First-principles data

[DFT-PBEsol] PtLaSi₂ (C2/c), Ge_Si (3-fold site), 1 of 16 replaced: D(E) averaged from about 0.4 eV below to about 0.4 eV above EF = 0.369 states/eV per atom
[DFT-HSE06] AgS₂ (Pa3̄), Ag_S×, 24-atom supercell: D(E) averaged from about 0.4 eV below to about 0.4 eV above EF = 0.371 states/eV per atom
[DFT-PBEsol] Ru₃CoGeSi₃ (R3): D(E) averaged from about 0.4 eV below to about 0.4 eV above EF = 0.589 states/eV per atom, degree of spin polarisation around EF = 3.75 %, largest local magnetic moment (spin contribution) = 0.434 Bohr magnetons
[r2SCAN+D3(BJ)-ATM] ZnRh₉W₂ (P4/mmm), Li_Zn, 1 of 4 replaced: D(E) averaged from about 0.4 eV below to about 0.4 eV above EF = 0.714 states/eV per atom
[DFT-HSE06] Zr₃MgC₂ (P6₃/mmc), Va_Mg×, 36-atom supercell: D(E) averaged from about 0.4 eV below to about 0.4 eV above EF = 0.396 states/eV per atom
[r2SCAN+SOC] Al₂W₃Ti₃ (R32), Cr_W, 1 of 12 replaced: D(E) averaged from about 0.4 eV below to about 0.4 eV above EF = 0.976 states/eV per atom
[DFT-PBEsol] Ti₃ZrSb₂P₂ (P3m1), Zr_Sb× (next to 3 Ti and 3 Zr), 32-atom supercell: D(E) averaged from about 0.4 eV below to about 0.4 eV above EF = 0.567 states/eV per atom
[DFT-HSE06] Ga₂NiSc₆ (P6̄2m): D(E) averaged from about 0.4 eV below to about 0.4 eV above EF = 0.596 states/eV per atom, degree of spin polarisation around EF = 34.74 %, largest local magnetic moment (spin contribution) = 0.351 Bohr magnetons
[r2SCAN-L] Nb₅AsTe₂ (Pm), long dopant–dopant distance: D(E) averaged from about 0.4 eV below to about 0.4 eV above EF = 0.663 states/eV per atom
[DFT-PBEsol] hexagonal SnTi₃: D(E) averaged from about 0.4 eV below to about 0.4 eV above EF = 1.201 states/eV per atom
[HISS] Sn₃Ge₈C₃ (Cm): D(E) averaged from about 0.4 eV below to about 0.4 eV above EF = 0.061 states/eV per atom
[r2SCAN+SOC] Fe₄Y₃Si₄ (I4̄2m): D(E) averaged from about 0.4 eV below to about 0.4 eV above EF = 0.817 states/eV per atom
[r2SCAN+SOC] Na2AgPbCl6 (R3): D(E) averaged from about 0.4 eV below to about 0.4 eV above EF = 0.258 states/eV per atom
[mBEEF] La8AgGa2 (C2/m): D(E) averaged from about 0.4 eV below to about 0.4 eV above EF = 1.082 states/eV per atom
[DFT-HSE06] FeZr₆Si₂ (P31m): D(E) averaged from about 0.4 eV below to about 0.4 eV above EF = 0.787 states/eV per atom
[DFT (LDA)] Zr₅N₂ (P1̄): D(E) averaged from about 0.4 eV below to about 0.4 eV above EF = 0.721 states/eV per atom